compound & system & method & remark & onset energy of the oxygen K-edge NEXAFS spectrum at the 0.25 Mb level [eV] & intensity-weighted mean energy of the O K-edge absorption (528–548 eV) [eV] & photon energy of the 1st of 4 absorption maxima at the oxygen K edge [eV] & O K-edge photoabsorption peak location (no. 2 of 4) [eV] & energy position of peak 3 of 4 in the O K-edge absorption spectrum [eV] & E$_{peak}$ (O K-edge XAS, peak 4 of 4) [eV] \\
\hline
amorphous InGaZnO4 & O atom (neighbours Ga at 1.86 Å (which has 4 O), Zn at 1.95 Å (4 O), In at 2.13 Å (6 O); 1.99 Å from the defect) at an O vacancy (charge +2; the missing O was bonded to 2 Ga and 1 Zn; nearest metals Ga at 2.1 Å, Zn at 2.2 Å, Ga at 2.6 Å, Zn at 3.0 Å and In at 3.2 Å), 1 eV broadening, energy scale calibrated to ZnO's measured peak & r²SCAN with half a core hole & such values missed their lab check; a learned potential made the glass & 531.70 & 538.64 & 533.7 & 536.7 & 538.7 & 541.7 \\